Simulation summary

With LDA, we obtain for a 2D sheet of monoclinic Sn4Se5S3 (space group Cm, No. 8) (1 layer thick) a hole mass (harmonic mean over directions) of 0.397 m_e.
Calculations on Al6Ga2P7Sb (space group Cm) with PBE+D3(BJ) yield a hole mass (harmonic mean over directions) of 0.298 m_e and an energy of mixing from Ga8P7Sb and Al8P7Sb in the Cm structure of 1.252 meV/atom.
With PBEsol, we obtain for HfZr2GeO8 (space group Pmmm) a hole mass (harmonic mean over directions) of 2.018 m_e.
With SCAN, we obtain for monoclinic Ti2GeO6 (space group C2, No. 5) (remark: doubtful) a hole mass (harmonic mean over directions) of 2.598 m_e.
Calculations on rhombohedral GeSb2Se2Te2 (space group R3m, No. 160) with r2SCAN yield a hole mass (harmonic mean over directions) of 0.303 m_e.
With r²SCAN+D3(BJ), we obtain for In5NP3As (space group Imm2) (remark: doubtful: the gap is so narrow that the bands may be inverted) a hole mass (harmonic mean over directions) of 0.078 m_e.
Calculations on ZrNCl (space group R-3m) with PBE+D3(BJ) yield a hole mass (harmonic mean over directions) of 0.912 m_e.
Calculations on orthorhombic Ca4CdO5 (space group Immm, No. 71) with PBEsol (remark: doubtful) yield a hole mass (harmonic mean over directions) of 1.458 m_e.
With r²SCAN+D3(BJ), we obtain for MgSn5O6 (space group Pmm2) (remark: doubtful: the gap is so narrow that the bands may be inverted) a hole mass (harmonic mean over directions) of 0.781 m_e.
With r2SCAN, we obtain for Al2InGa5As8 (space group Cm) a hole mass (harmonic mean over directions) of 0.168 m_e and an energy of mixing from In3Ga5As8 and Al3Ga5As8 in the Cm structure of 1.725 meV/atom.
Calculations on a 2D sheet of monoclinic Ga4TeSeS2 (space group Cm, No. 8) (2-layer-thick film) with LDA yield a hole mass (harmonic mean over directions) of 0.204 m_e.
With PBEsol, we obtain for Sc3In2GaN6 (space group C2/m) (remark: doubtful) a hole mass (harmonic mean over directions) of 0.409 m_e.
With PBE+D3(BJ), we obtain for In2SeS (space group P-3m1) a hole mass (harmonic mean over directions) of 0.174 m_e.
Calculations on hexagonal MoW3O8 (space group P-6m2, No. 187) with revPBE yield a hole mass (harmonic mean over directions) of 0.523 m_e.
With PBEsol, we obtain for cubic BaSrScTaO6 (space group F-43m, No. 216) (remark: doubtful) a hole mass (harmonic mean over directions) of 1.254 m_e.
With PBEsol, we obtain for MgZn4S5 (space group Imm2) a hole mass (harmonic mean over directions) of 0.409 m_e, a shear modulus (Hill average) of 29.84 GPa, a Young's modulus (Hill average) of 78.89 GPa, a highest zone-centre vibration of the computed cell of 367.0 cm⁻¹, a Poisson's ratio (Hill average) of 0.322 and a longitudinal speed of sound in a polycrystal of 5.518 km/s.
Calculations on rhombohedral Zn2SnSiO6 (space group R-3, No. 148) with PBEsol yield a hole mass (harmonic mean over directions) of 2.772 m_e.
Calculations on tetragonal Sc2TaNbO8 (space group I-4, No. 82) with r2SCAN yield a hole mass (harmonic mean over directions) of 1.803 m_e.
Calculations on monoclinic yttrium orthoniobate (space group P2_1, No. 4) with PBEsol yield a hole mass (harmonic mean over directions) of 1.753 m_e, a shear modulus (Hill average) of 78.93 GPa, a Young's modulus (Hill average) of 200.9 GPa, a Poisson's ratio (Hill average) of 0.273 and a longitudinal speed of sound in a polycrystal of 6.613 km/s.
With GLLB-SC, we obtain for a 2D sheet of portlandite (CaH2O2) (2-layer-thick film) a hole mass (harmonic mean over directions) of 1.734 m_e.
Calculations on trigonal BaSr2Sn3O9 (space group P-3m1, No. 164) with PBE (remark: doubtful) yield a hole mass (harmonic mean over directions) of 1.035 m_e.
With rev-vdW-DF2, we obtain for a sheet of W2SSe3 (space group C2/m) (1 layer) a hole mass (harmonic mean over directions) of 0.457 m_e.
Calculations on AgAuRe2O8 (space group I-4) with LDA (remark: doubtful) yield a hole mass (harmonic mean over directions) of 1.976 m_e.
With PBE, we obtain for a 2D sheet of LaOBiS2 a hole mass (harmonic mean over directions) of 0.113 m_e.
With rev-vdW-DF2, we obtain for rhombohedral Ga2TeS (space group R3m, No. 160) a hole mass (harmonic mean over directions) of 0.347 m_e.
With PW91, we obtain for monoclinic HfZrI8 (space group P2, No. 3) a hole mass (harmonic mean over directions) of 0.631 m_e.
With PBE+D3, we obtain for cubic Mg4SnSiO8 (space group F-43m, No. 216) (remark: doubtful) a hole mass (harmonic mean over directions) of 3.464 m_e.
With r²SCAN+D3(BJ), we obtain for triclinic Hf4TiSnS12 (space group P-1, No. 2) a hole mass (harmonic mean over directions) of 0.765 m_e and an energy of mixing from Hf2SnS6 and Hf2TiS6 in the C2/m structure of 12.63 meV/atom.
With TPSS, we obtain for a 2D sheet of orthorhombic anhydrous magnesium chloride (space group Pmma, No. 51) (3-layer-thick film) a hole mass (harmonic mean over directions) of 1.070 m_e.
With PBE+D3(BJ), we obtain for monoclinic W3MoS2O6 (space group Cm, No. 8) a hole mass (harmonic mean over directions) of 0.635 m_e.
Calculations on monoclinic NaLaHfZrO6 (space group Cm, No. 8) with PBE yield a hole mass (harmonic mean over directions) of 1.936 m_e.
Calculations on a 2D sheet of monoclinic HfZrS4 (space group P2/m, No. 10) (3-layer-thick film) with GLLB-SC yield a hole mass (harmonic mean over directions) of 0.319 m_e.